crystal  system  functional  remark  quadrupole coupling C_Q of ⁷¹Ga [MHz]
a-InGaZnO4 cooled at a rate of 3 × 10¹² K/s  Ga atom (bonded to 4 O; 3.51 Å from the defect) at an O vacancy (charge 0; the missing O was bonded to 2 In and 1 Zn; nearest metals In at 1.8 Å, In at 1.9 Å, Zn at 2.0 Å, Ga at 3.0 Å and Zn at 3.4 Å)  LAK on r2SCAN geometries  such values missed their lab check; a learned potential made the glass  -23.9